TM predicts that tetragonal In₃GaAl₂P₆ (P4̄m2) has a calculated Eg of 1.56 eV.
r2SCAN+rVV10 gives monoclinic CaMnCl₆ (C2) an average volume per atom of 25.7 Å³ per atom.